DFT results

amorphous-phase InGaZnO4, reaction Ga-O + HCl → Ga-Cl + H-O of one molecule with one Ga-O bond, at one 1.91 Å bond picked for a low transition state and for a low product, with the attacked Ga bonded to 5 O, and the leaving O to 3 Ga at angles of 125° and 131° to the bond, in the product by r2SCAN+rVV10 (remark: a learned potential made the glass; other bonds change too; the molecule falls apart with no barrier) => distance from the attacked Ga to the leaving O 3.09 Å, distance from the attacked Ga to the molecule's Cl 2.59 Å, distance from the molecule's Cl to the transferred H 3.41 Å, distance from the leaving O to the transferred H 0.99 Å